First-principles data

## monoclinic C14H10Br2CoN2S2 (space group P2/c)
HSE06 hybrid DFT results
calculated electronic band gap: 3.90 eV

## monoclinic Cs2RbNdF6 (space group P21/c)
HSE06 hybrid DFT results
remark: 4f levels left out
calculated electronic band gap: 8.31 eV

## NiCuAu (space group C2/m)
HSE06 hybrid DFT results
calculated electronic band gap: 0.00 eV

## C16H10N4O4 (space group P-1)
HSE06 hybrid DFT results
calculated electronic band gap: 4.09 eV

## Pb2Pt3O8 (space group C2/m)
r²SCAN+rVV10 results
calculated electronic band gap: 1.04 eV

## monoclinic K2USi6O15 (space group C2/c)
r²SCAN+U results
calculated electronic band gap: 2.04 eV

## monoclinic CaCuVTe3 (space group P21/m)
HSE06 hybrid DFT results
calculated electronic band gap: 0.34 eV

## orthorhombic Sr2Ta2O7 (space group Cmcm)
GW (G0W0@r²SCAN) results
calculated electronic band gap: 5.07 eV
lab value: band gap = 4.5 eV